Within HSE06+SOC, hole transport in SnCaBa2Te4 (P2/m) is found to have a Seebeck coefficient α for a doping density of 1e+18/cm³ at 900 K of 732 μV/K, a Seebeck coefficient α for a doping density of 1e+19/cm³ at 900 K of 534 μV/K, a Seebeck coefficient α for a doping density of 1e+20/cm³ at 900 K of 337 μV/K and a Seebeck coefficient α for a doping density of 1e+21/cm³ at 900 K of 144 μV/K.
Within r2SCAN+U, Ni3Ca2O8 (C2/m) (at 600 K) is found to have a lattice thermal conductivity along the a axis within a single 100 nm grain of 4.8 W/m·K, a κ_L ∥ b (within one 100 nm grain) of 7.2 W/m·K and a phonon thermal conductivity in the c direction inside one 100 nm grain of 7.7 W/m·K.
BeAs2 (P21/c) was studied in HSE06+SOC, where its undoped Seebeck coefficient at 900 K in the density-of-states scattering model equals 280 μV/K.
Within DFT-r2SCAN, Co2FeGa (Fm-3m) is found to have a 1D u_rms(Co) at 0 K of 0.037 Å, a 1D u_rms(Fe) at 0 K of 0.038 Å and a 1D u_rms(Ga) at 0 K of 0.037 Å.